Calculated properties

When a C atom (bonded to H and 2 C; one of 4 alike) of intact adsorbed benzotriazole on hydroxylated m-HfO2(-111) slab with 2.3 singly coordinated and 2.3 bridge-bonded OH groups per nm² of surface (coverage 0.76 × 10¹⁴ cm⁻²) is calculated with HSE06 ΔSCF on r2SCAN+rVV10 geometries (remark: not checked against measurements), the core-level C 1s binding-energy shift (relative to C bonded to H and 2 C in gaseous benzotriazole, a mean over 4 such atoms) is -0.20 eV.

When a shorted capacitor of polar (Pca21) Hf0.5Zr0.5O2 (001) between Ta-ended TaN(111) electrodes (8 cation planes thick, ordered alloy, rock-salt TaN strained to fit the film, abrupt single-domain model, polarization counted from cubic fluorite, with 1/2 O added for each outermost cation at its top interface, polarized toward the top interface) is calculated with TASK on r2SCAN+rVV10 geometries (remark: not checked against measurements; an electrode reconstructed; an electrode reconstructed in the reference capacitor), the change in conduction band offset at the top electrode relative to the stoichiometric interface is -0.84 eV.

We ran harmonic transition-state theory on RPBE//rev-vdW-DF2 on the reaction Ru(C6H6)(tmm)* → Ru(tmm)* + C6H6* on Ru(0001) precovered with 10.1 H per nm² (1.59 nm² cell, tmm: trimethylenemethane) (remark: the search may have missed a lower arrangement of the layer; DFT didn't follow the whole path; may be too fast, as any rise to the separated fragments isn't counted; the reactant is unbound in this method, so this means little) and found that its log10(kf/s⁻¹) at 200 °C is 3.8, its log10(kf/s⁻¹) at 300 °C is 5.4 and its log10(kf/s⁻¹) at 400 °C is 6.5.

We ran rev-vdW-DF2 on the reaction Al(EtCp)(CH3)* → Al(CH3)* + (EtCp)* on Al/Ru-terminated RuAl(110) (remark: this method missed its lab check; an adsorbate's ring lies on the surface, and has nearly left its metal) and found that its ETS − EIS, with the adsorbed reactant as initial state is 0.07 eV.

We ran r2SCAN+rVV10 on 2H-MoS2 (P63/mmc) with Os on 4.17% of the Mo sites (7.7×10²⁰ cm⁻³) (bulk layered crystal, periodic array of neutral dopants, at the undoped r2SCAN+rVV10 lattice, lowest competing form, site symmetry -6m2) (remark: not checked against measurements) and found that its total-energy difference relative to the preferred form with mm2 site symmetry is 0.32 eV, its mean NN distance dNN of Os is 2.379 Å, its Os displacement from the substitutional site is 0.00 Å and its total magnetic moment per dopant is 1.79 Bohr magnetons.

When the reaction O-H* + InEt3 → O-InEt2* + C2H6 (first ligand exchange) on rutile SnO2(110), hydroxylated with 4.7 terminal OH/nm² and 4.7 bridging OH/nm² (lateral cell area of 1.29 nm²) is calculated with HSE06-D3(BJ)//r2SCAN+rVV10 (remark: not checked against measurements; charge probably enters the slab's conduction band, so it's sensitive to the k-mesh and method; sensitive to the slab's thickness), the adsorption energy prior to reaction, negative for binding is -1.11 eV.

We ran PBEsol on the open [11-2] step on the (111) surface of Ni (Fm-3m, No. 225) (8-fold coordinated Ni atom (neighbors within 2.94 Å) on the stepped (132) surface with 4.9 Å wide terraces and unreconstructed single-layer steps) and found that its outward displacement from the bulk position normal to the vicinal surface is -0.08 Å, its mean signed deviation of bond lengths from their bulk values is -1.3 %, its centre of the occupied d band (εd − EF) is -1.78 eV and its local magnetic moment is 0.73 Bohr magnetons.

When chlorine incorporated on the sulfur sublattice (ClS) in 2H-WS2 (net magnetization 0 μB (q = +1), 1 μB (q = 0)) is calculated with DD-r2SCAN (remark: from an extrapolated curve; such values missed their lab check), the relaxation energy in charge state 0, from the equilibrium geometry of charge state +1 is 0.15 eV and the mean number of phonons emitted (Huang–Rhys factor) on relaxing in charge state 0 from the charge +1 geometry is 9.3.

We ran ωB97M-V//ωB97X-D3(BJ) on the gas-phase dissociation Zr(vinyl)(NMe2)3⁻ → Zr(vinyl)(NMe2)2⁻ + NMe2 (remark: not checked against measurements; the ion is at best metastable) and found that its dissociation energy at 0 K is 3.57 eV.

When vacancy-mediated migration of niobium in PtAl2 (Fm-3m, No. 225) (occupying the Al lattice site, associated with a missing Al atom) is calculated with RPBE on r2SCAN geometries (remark: the same calculation in r2SCAN missed its lab check), the activation energy for diffusion with a frozen-in vacancy concentration is 1.04 eV.

When an O atom (bonded to 3 Ti at 2.20 to 2.27 Å and 2 Zr at 2.30 to 2.37 Å; 3.0 Å from the defect's centre; 1.4 Å outside the electrode's outer plane that the polarization points away from) at N on O's site (1.3 Å outside the electrode's outer plane that the polarization points away from) in a stack of TiN(111)/Hf0.5Zr0.5O2 (orthorhombic)/TiN(111) + 5.6 O/nm² is calculated with r2SCAN ΔSCF (remark: atoms' shifts narrowly missed their lab check; one small model of the interface; the oxide has a head-to-head domain wall; the oxide's binding energies are probably too high), the O 1s XPS peak position in binding energy (EF = 0, calibrated to one measured peak) is 531.39 eV.

We ran ωB97M-V/SMD//B3LYP-D4 on the aqueous cleavage of the Si-B bond of SiH2(OH)-BH3⁻ (a cluster model of boron-doped silicon) by acid hydrolysis with H3O⁺ (reactants plus 3 explicit H2O, etchant conc. 1 M, direct non-adduct route) (remark: this method missed its lab check; probably too high, as the hydronium must stay beside the bond) and found that its gas-phase electronic contribution to ΔG‡ at 25 °C is -430.1 kJ mol⁻¹, its solvation part of ΔG_act (continuum model, T = 25 °C) is 443.0 kJ mol⁻¹, its contribution of the zero-point energy change to the free energy of activation at 25 °C is 7.5 kJ mol⁻¹, its thermal contribution to the activation enthalpy (excluding zero-point energy) at 25 °C is -3.0 kJ mol⁻¹ and its entropic contribution (−TΔS‡) to the Gibbs free energy of activation at 25 °C is 54.3 kJ mol⁻¹.

When Si on Sn's site in free-standing monolayer SnSe (puckered) is calculated with HSE06 (remark: such sites, shapes and spins missed their lab check), the net spin polarization N_↑ − N_↓ in the 0 charge state is 0.0 Bohr magnetons, the d(Si–Se) to the nearest neighbour at q = 0 is 2.41 Å and the atomic charge of Si by Bader partitioning, total charge 0 is 0.96 e.

When hydroxylated m-ZrO2(001) [7.5 bridging OH nm⁻², 3.7 OH nm⁻² → F] (A = 1.07 nm² per surface cell) is calculated with RPBE//r2SCAN+rVV10, the surface-modification-induced change in vacuum level relative to the electrostatic potential at the slab center is 0.71 eV.

When a single Co adatom at a close-packed step of Ta(110) is calculated with transition-state theory on r2SCAN+rVV10 with PBEsol's prefactor (remark: this method missed its lab check on barriers; functionals disagree on its spin; the slab's magnetism may be an artefact), the step-down hop rate per path at 25 °C is 5.9e-09 s⁻¹, the step-down hop rate per path at 100 °C is 8.3e-05 s⁻¹, the step-down hop rate per path at 250 °C is 4.5 s⁻¹ and the step-down hop rate per path at 400 °C is 1900 s⁻¹.

When an O atom (bonded to 1 In and 3 Zn; 3.59 Å from the defect) at two interstitial H from a split H2 (charge 0; as one H on metal and a hydroxyl; the metals nearest to either H are Zn at 1.7 Å, Zn at 1.7 Å, Zn at 2.3 Å, Zn at 2.4 Å and Zn at 2.6 Å) in amorphous indium-zinc oxide (1:5 In:Zn) is calculated with LAK on r2SCAN geometries (remark: such values missed their lab check; a learned potential made the glass), the nuclear quadrupole coupling constant C_Q of ¹⁷O is 1.86 MHz.

We ran optB88-vdW//rev-vdW-DF2 on the reaction Ta(CH3)3(NH3)Cl2* → Ta(CH3)3(NH2)Cl2* + H* on N-terminated ε-TaN(10-11) (remark: the same calculation in rev-vdW-DF2 missed its lab check; the barrier may be far too high, as the path may not begin at the reactant's lowest pose; only an estimate, as no saddle converged; further bonds break past the saddle) and found that its ETS − EIS, with the adsorbed reactant as initial state is 1.43 eV.

When Ga–N bond cleavage in Ga(OH)F(H2O)-NHGa(OH)2(H2O) (a cluster model of GaN) by OH⁻ in aqueous solution (hydrolysis reaction, 3 additional explicit waters, etchant concentration 1 mol/L) is calculated with ωB97M-V/SMD//B3LYP-D4 (remark: this method missed its lab check; the metal has fewer neighbors than in many solids, so may react far more easily than its film; the metal may hold too few waters; ωB97M-V's barriers on metals are below measured ones; forms with a further bridge, which can be much lower, were left out), the gas-phase electronic contribution to ΔG‡ at 25 °C is 57.9 kJ mol⁻¹, the solvation part of ΔG_act (continuum model, T = 25 °C) is 2.5 kJ mol⁻¹, the contribution of the zero-point energy change to the free energy of activation at 25 °C is -7.3 kJ mol⁻¹, the thermal contribution to the activation enthalpy (excluding zero-point energy) at 25 °C is -1.1 kJ mol⁻¹ and the entropic contribution (−TΔS‡) to the Gibbs free energy of activation at 25 °C is 2.3 kJ mol⁻¹.

We ran r2SCAN on a Zn atom (bonded to 4 O; to 5 O without the defect; 1.90 Å from the defect) at an O vacancy (charge 0; the missing O was bonded to 1 Ga and 2 Zn; nearest metals Zn at 1.4 Å, Ga at 1.7 Å, Zn at 1.9 Å, Ga at 3.1 Å and Ga at 3.4 Å) in amorphous gallium-zinc oxide (1:1 Ga:Zn) (remark: not checked against measurements; a learned potential made the glass; with the core hole its sign may differ) and found that its initial-state zinc 1s core-electron binding energy minus its mean value in the film without defects is 0.98 eV and its initial-state zinc 1s core-electron binding energy minus that of the same atom without the defect is 0.82 eV.

We ran optB88-vdW//rev-vdW-DF2 on *CO2 → *CO + *O on the Hf/N-terminated HfN(100) facet (remark: not checked against measurements) and found that its reaction energy for separately adsorbed reactants and products is -0.05 eV.

We ran r2SCAN on Cu_i at the Al-terminated core of the 30° Shockley partial in AlSb (F-43m, No. 216) (Burgers vector 1/6⟨112⟩, line along ⟨110⟩, glide plane (111), core structure: glide set, with its core atoms paired along the line, one defect per 17.5 Å of line) and found that its nearest-neighbor distance of Cu in bulk, q = +1 is 2.62 Å and its Löwdin charge of Cu in the bulk, charge state +1 is 0.74 e.

We ran r2SCAN+rVV10//rev-vdW-DF2 on TiF4* + H* → TiF3* + HF* on Ti5Si3(0001) (Si/Ti termination) (remark: this method puts whole depositions too far uphill; run without spin, with rev-vdW-DF2's change with spin added; the program warned about an electronic state) and found that its reaction energy for separately adsorbed reactants and products is 2.27 eV.

We ran HSE06 on r2SCAN geometries on an O atom (bonded to 3 In and 1 Zn; 2.79 Å from the defect) at an O vacancy holding two H (charge 0; as two H on metals; the missing O was bonded to 4 In; nearest metals In at 1.9 Å, In at 2.1 Å, In at 2.4 Å, In at 2.6 Å and In at 3.4 Å) in amorphous indium-zinc oxide (2:1 In:Zn) (remark: such values missed their lab check; a learned potential made the glass) and found that its nuclear quadrupole coupling constant C_Q of ¹⁷O is -2.55 MHz.

When AlFI2* → AlI2* + F* on the Al-terminated Ni2Al3(10-11) surface is calculated with harmonic transition-state theory on RPBE//rev-vdW-DF2, the log10(kf/s⁻¹) at 200 °C is 8.2, the log10(kf/s⁻¹) at 300 °C is 8.9, the log10(kf/s⁻¹) at 400 °C is 9.5, the log10(k_rev/s⁻¹) at 300 °C, per site at unit coverages is 9.6 and the log10 of the reaction probability per gas-surface collision at 300 °C is 0.0.